Calculated properties

- bare NiSi(010), in the setting Pnma, whose b is the shortest axis, C atom (bonded to H and 2 C, and to Si of the surface) of intact adsorbed CoCp(CO)2, coverage 0.89 per nm²: RPBE ΔSCF on r2SCAN+rVV10 geometries (remark: not checked against measurements; the thin slab distorts; the surface is metastable, as it has a lower form; partly dissociated, with a bond stretched by over 18%; a bond of the surface opens) core-level C 1s binding-energy shift (relative to C bonded to H, 2 C and Co in gaseous CoCp(CO)2, after adding the adsorbate-free surface's work function) -2.00 eV
- Mo(110)-(2×1) with 0.5 ML of O in threefold hollow sites, C atom (bonded to 2 O and C) of intact adsorbed tBuCOOH, coverage 0.89 × 10¹⁴ cm⁻²: r2SCAN ΔSCF on r2SCAN+rVV10 geometries (remark: not checked against measurements) core-level C 1s binding-energy shift (relative to C bonded to 2 O and C in gaseous tBuCOOH, after adding the adsorbate-free surface's work function) -1.97 eV, initial-state part of the C 1s shift (relative to C bonded to 2 O and C in gaseous tBuCOOH, after adding the adsorbate-free surface's work function) 2.07 eV, final-state (screening) part of the C 1s shift (relative to C bonded to 2 O and C in gaseous tBuCOOH, after adding the adsorbate-free surface's work function) -4.04 eV
- RuAl(110) (clean surface), C atom (bonded to H and 2 C; one of 4 alike) of intact adsorbed MgCp2, coverage 1.00 × 10¹⁴ cm⁻²: RPBE ΔSCF on r2SCAN+rVV10 geometries (remark: not checked against measurements; partly dissociated, with a bond stretched by over 18%; at best metastable, as a reacted form is lower) core-level C 1s binding-energy shift (relative to C bonded to H, 2 C and Mg in gaseous MgCp2, after adding the adsorbate-free surface's work function) -1.43 eV
- pristine Co(0001), C atom (in C10H8Co; bonded to H, 2 C and Co; one of 8 alike) of reacted CoCp2 (split into C10H8Co (on Co) and 2 × H (on Co)), coverage 1.19 × 10¹⁴ cm⁻²: PBEsol ΔSCF on r2SCAN+rVV10 geometries (remark: not checked against measurements; other products may be lower) ΔBE(C 1s) vs. C bonded to 4 H in gas-phase CH4, after adding the work function Φ of the adsorbate-free surface -1.06 eV
- pristine Rh(111), C atom (bonded to 3 H and Si; C-Si 1.86 Å; one of 5 alike) of intact adsorbed SiMe3(NHSiMe3), coverage 1.01 × 10¹⁴ cm⁻²: PBEsol ΔSCF on r2SCAN+rVV10 geometries (remark: not checked against measurements; at best metastable, as a reacted form is lower) core-level C 1s binding-energy shift (relative to C bonded to 3 H and Si in gaseous SiMe3(NHSiMe3), after adding the adsorbate-free surface's work function) -0.76 eV
- SiO2 on the polar planes of SiC (4H polytype, model 3), C atom (bonded to 3 Si at 1.78 to 1.79 Å; 3.1 Å from the defect's centre; 0.8 Å into the 4H-SiC from the interface at the C face (000-1) of 4H-SiC) at a C dangling bond (backed by three Si) with added F (charge -2; 0.1 Å into the 4H-SiC from the interface at the C face (000-1) of 4H-SiC) in a stack: PBEsol ΔSCF on HSE06 geometries (remark: atoms' shifts narrowly missed their lab check; one small model of the interface) ΔBE(C 1s) vs. the interior average of defect-free 4H-SiC -2.36 eV, C 1s binding energy shift due to initial-state effects, relative to the line averaged over the 4H-SiC interior before the defect is introduced -2.33 eV, final-state contribution to the C 1s core-level shift relative to the mean line inside defect-free 4H-SiC -0.03 eV
- amorphous Al2O3 surface at a coverage of 7.2 F atoms per nm², C atom (in C2H6Al; bonded to 3 H and Al; one of 2 alike) of reacted AlMe3 (split into C2H6Al (on F) and CH3 (on Al)), coverage 0.90 × 10¹⁴ cm⁻²: PBEsol ΔSCF on r2SCAN+rVV10 geometries (remark: not checked against measurements; one small patch, and a learned potential made the glass; the surface is metastable, as it has a lower form; other products may be lower) C 1s binding energy shift relative to C bonded to 3 H and Al in gas-phase trimethylaluminum 0.23 eV
- TiN(100) (clean surface), C atom (in C3H8N; bonded to 3 H and N) of the adsorbed product of the step Hf(NEtMe)4 → Hf(NEtMe)3* + NEtMe*, coverage 0.86 × 10¹⁴ cm⁻²: PBEsol ΔSCF on r2SCAN+rVV10 geometries (remark: not checked against measurements; the product may have lower forms; the hole is probably overscreened in this small cell) core-level C 1s binding-energy shift (relative to C bonded to 3 H and N in gaseous Hf(NEtMe)4, after adding the adsorbate-free surface's work function) -1.72 eV
- α-cristobalite SiO2(101) with 4.9 Q³ silanols/nm², C atom (in C8H11O2Si; bonded to H and 2 C; one of 5 alike) of the adsorbed product of the step O-H* + SiPh(OMe)3 → O-SiPh(OMe)2* + MeOH, coverage 0.61 × 10¹⁴ cm⁻²: PBEsol ΔSCF on r2SCAN+rVV10 geometries (remark: not checked against measurements; the product may have lower forms) core-level C 1s binding-energy shift (relative to C bonded to H and 2 C in gaseous SiPh(OMe)3, 1.39 and 1.40 Å from its heavy neighbours) 0.30 eV
- β-Si3N4(0001) surface with 6.0 NH2 and 6.0 NH groups per nm², C atom (in C4H12NSi; bonded to 3 H and Si; one of 2 alike) of the adsorbed product of the step N-H* + SiMe2(NMe2)2 → N-SiMe2(NMe2)* + HNMe2, coverage 0.67 × 10¹⁴ cm⁻²: PBEsol ΔSCF on r2SCAN+rVV10 geometries (remark: not checked against measurements; the product may have lower forms) C 1s core-level shift with respect to C bound to 3 H and Si in gaseous bis(dimethylamino)dimethylsilane -1.31 eV
- Ru(0001) surface with a 1/4 ML p(2×2) oxygen adlayer in hcp hollow sites, C atom (bonded to 2 H and 2 C; one of 2 alike) of intact adsorbed BuSH, coverage 0.99 × 10¹⁴ cm⁻²: RPBE ΔSCF on r2SCAN+rVV10 geometries (remark: not checked against measurements; the hole is probably overscreened in this small cell) core-level C 1s binding-energy shift (relative to C bonded to 2 H and 2 C in gaseous BuSH, 1.52 and 1.53 Å from its heavy neighbours, after adding the adsorbate-free surface's work function) -0.81 eV
- hydroxylated monoclinic HfO2(-111) surface (2.3 terminal OH/nm², 2.3 bridging OH/nm²), C atom (in C10H31N5Ta; bonded to 3 H and N; one of 10 alike) of reacted Ta(NMe2)5 (turned into C10H31N5Ta (with H from the slab, on Hf and O)), coverage 0.76 × 10¹⁴ cm⁻²: r2SCAN ΔSCF on r2SCAN+rVV10 geometries (remark: not checked against measurements; other products may be lower) core-level C 1s binding-energy shift (relative to C bonded to 3 H and N in gaseous Ta(NMe2)5) -0.61 eV, initial-state part of the C 1s shift (relative to C bonded to 3 H and N in gaseous Ta(NMe2)5) 0.59 eV, final-state (screening) part of the C 1s shift (relative to C bonded to 3 H and N in gaseous Ta(NMe2)5) -1.20 eV
- bare Cu(111), C atom (bonded to 3 H and N; one of 2 alike) of intact adsorbed SiMe3(NMe2), coverage 1.14 per nm²: r2SCAN ΔSCF on r2SCAN+rVV10 geometries (remark: not checked against measurements) C 1s binding energy plus the adsorbate-free surface's work function, minus the 1s binding energy of C bonded to 3 H and one N in gas-phase Me3SiNMe2 -0.73 eV, C 1s BE shift (initial-state only, adsorbate-free surface WF added, vs. C bound to 3 H and N in TMSDMA gas) 1.52 eV, ΔBE_final(C 1s) (screening term, vs C bonded to 3 H and N in gas-phase Me3SiNMe2, adsorbate-free surface WF added) -2.25 eV
- Si(100)-(2×1) with the dangling bond of every dimer atom saturated by one Cl, C atom (in C6H10; bonded to 2 C, and to Cl of the surface) of reacted 3-hexyne (turned into C6H10Cl (with Cl from the slab, on Si)), coverage 0.85 × 10¹⁴ cm⁻²: HSE06 ΔSCF on r2SCAN+rVV10 geometries (remark: not checked against measurements; other products may be lower) core-level C 1s binding-energy shift (relative to C bonded to 2 C in gaseous hexyne) 1.01 eV
- bare CoSi2(111), ending in a Si-Co-Si trilayer, C atom (in C8H21N2Si; bonded to 3 H and C; one of 6 alike) of reacted SiH2(NHtBu)2 (split into C8H21N2Si (on Co and Si) and H (on Co and Si)), coverage 0.91 per nm²: PBEsol ΔSCF on r2SCAN+rVV10 geometries (remark: not checked against measurements; other products may be lower) core-level C 1s binding-energy shift (relative to C bonded to 3 H and C in gaseous SiH2(NHtBu)2, after adding the adsorbate-free surface's work function) -0.25 eV
- bare Ir(111), C atom (in C4CrO4; bonded to O and Cr; one of 3 alike) of reacted Cr(CO)6 (split into C4CrO4 (on Ir) and 2 × CO (on Ir)), coverage 0.98 per nm²: PBEsol ΔSCF on r2SCAN+rVV10 geometries (remark: not checked against measurements; other products may be lower) carbon 1s binding energy plus the work function of the adsorbate-free surface, relative to the 1s binding energy of carbon bonded to oxygen and chromium in Cr(CO)6 vapor -2.56 eV